First-principles data

Formula & Symmetry & System & Method & Remark & Result \\
\hline
SrNi2Si2 & I4/mmm & - & HSE06 & - & formation energy per atom -0.51 eV/atom \\
CaTiP2O8 & C2/m & - & r²SCAN & - & calculated direct gap E_g,dir 2.783 eV \\
Hf2W2N3 & Imm2 & - & r²SCAN & - & a-axis lattice constant 4.375 Å; unit cell dimension b 4.403 Å; cell length c 8.682 Å; volumetric mass density 15.23 g cm⁻³; average nearest-neighbor distance ⟨d_NN⟩ 2.172 Å; minimum distance from W to its nearest neighbors 2.141 Å \\
RaMnWO6 & P312 & external pressure of 6 GPa & GGA-PBEsol & - & mean atomic volume 13.9 Å³ per atom \\
Si3GeSn2 & P3m1 & -1% biaxial strain parallel to (0001) & LAK & - & N(E) within ~0.4 eV of E_F 0.136 states/eV per atom \\
BaSrPb & P4/nmm & - & N12 & - & lowest optical phonon frequency at Γ (imaginary shown as negative) 40.23 cm-1 \\
ordered Tl2Se2.5Te0.5 & I4/m & external pressure of 0.5 GPa & r²SCAN & - & N(E) within ~0.2 eV of E_F 0.498 states/eV per atom \\
NbTaGe & P4/nmm & - & HSE06 & doubtful: it includes the strain energy of another functional's geometry & formation energy per atom -0.42 eV/atom \\
ScAsS & P4/nmm & - & r²SCAN & - & formation energy per atom -1.53 eV/atom \\
MgZnSe2 & I-42d & - & MS1 & - & calculated direct gap E_g,dir 2.567 eV \\
NdRh6Ge4 & P-6m2 & - & LDA (VWN) & - & calculated E_gap 0.00 eV \\
HfTiPt9In & I4/mmm & at 4 GPa & r²SCAN & - & mean atomic volume 15.5 Å³ per atom \\